## Mg solute in Cu
r²SCAN results
slope of the stacking-fault energy: -2.52 mJ/m² per at.%
stacking-fault energy of the pure metal: 51.1 mJ/m²
volume added per dissolved atom: 5.38 Å³

## Re solute in Cu
r²SCAN results
slope of the stacking-fault energy: -1.22 mJ/m² per at.%
stacking-fault energy of the pure metal: 51.1 mJ/m²
volume added per dissolved atom: 4.50 Å³

## Si solute in Cu
r²SCAN results
slope of the stacking-fault energy: -5.28 mJ/m² per at.%
stacking-fault energy of the pure metal: 51.1 mJ/m²
volume added per dissolved atom: 0.768 Å³

## Os in Cu
r²SCAN results
slope of the stacking-fault energy: 1.44 mJ/m² per at.%
stacking-fault energy of the pure metal: 51.1 mJ/m²
volume added per dissolved atom: 3.76 Å³

## K solute in Cu
r²SCAN results
slope of the stacking-fault energy: -5.59 mJ/m² per at.%
stacking-fault energy of the pure metal: 51.1 mJ/m²
volume added per dissolved atom: 16.7 Å³